{"compound": "V_Ga near the Al2SiO5/GaN(0001) interface", "system": "1.5 Å into the GaN from interface 2, the N face, (000-1), of GaN against Al2SiO5, at a site bonded to 4 N, Fermi level at the VBM of GaN, against α-Ga", "method": "DFT (r2SCAN)", "remark": "one site in one model; not checked against measurements", "defect formation energy in charge state 0 [eV]": 6.85, "defect formation energy in charge state -1 [eV]": 7.79, "defect formation energy in charge state -2 [eV]": 9.31}
{"compound": "SiH2Cl2 on Co/Si-terminated CoSi(100) with preadsorbed acac (2.6 nm⁻²)", "system": "1.56 nm² cell, acac: acetylacetonate", "method": "rev-vdW-DF2", "remark": "this method missed its lab check on clean surfaces; it may split as it lands", "adsorbate binding energy (negative = attractive) [eV]": -0.52}
{"compound": "HCN(ads) → CH(ads) + N(ads) on the Pt(111) surface", "method": "optB88-vdW//rev-vdW-DF2", "remark": "the same calculation in rev-vdW-DF2 missed its lab check", "forward barrier E_a,fwd, referenced to the adsorbed reactant [eV]": 1.59, "saddle-point energy with respect to the gaseous reactant [eV]": 0.53}
{"compound": "amorphous multicomponent oxide with In, Ga and Zn cations in a mole ratio of 1:3:6", "system": "Zn atom (bonded to 4 O; 3.76 Å from the defect) at an O vacancy (charge +2; the missing O was bonded to 1 Ga and 3 Zn; nearest metals Zn at 2.0 Å, Zn at 2.1 Å, Zn at 2.1 Å, Ga at 2.5 Å and Zn at 3.2 Å)", "method": "LAK on r2SCAN geometries", "remark": "such values missed their lab check; a learned potential made the glass", "QCC C_Q for Zn-67 [MHz]": -19.7}
{"compound": "CuAl2", "space_group": "I4/mcm, no. 140", "system": "randomly distributed substitutional Cl on Al sites, 9% of Al sites, equivalent to 6.2 per 100 total lattice sites", "method": "r2SCAN on PBEsol geometries", "remark": "the lattice partly rebuilt itself on relaxing", "N(E_F) [states/(eV atom)]": 0.29}
{"compound": "dissociation of adsorbed CH3OH into CH3O* and H* on Ru(10-15) bearing 1.2 2,4-dimethylpentadienyl per nm²", "system": "1.69 nm² cell, dmpd: 2,4-dimethylpentadienyl", "method": "RPBE//rev-vdW-DF2", "remark": "not checked against measurements", "energy of reaction with all species adsorbed separately [eV]": -0.68}
{"compound": "W(NtBu)2(NMe2)2 adsorbed on bare Ta(110)", "system": "coverage 0.81 per nm², intact", "method": "r2SCAN+rVV10", "remark": "at best metastable, as a reacted form is lower in r2SCAN+rVV10", "deformation energy of the substrate [eV]": 1.28, "E(adsorbate in adsorbed geometry) − E(relaxed free adsorbate) [eV]": 7.27, "interaction energy of the deformed adsorbate and surface [eV]": -13.68, "change in nonlocal dispersion energy on adsorption [eV]": -1.70}
{"compound": "gas-phase conversion of SnCl2 to Sn(SiCl3)Cl via silylation by Si2Cl6 with release of SiCl4", "method": "r2SCAN-D4//ωB97X-D3(BJ)", "remark": "not checked against measurements", "ΔH of reaction at 298 K [kJ/mol]": 40.8}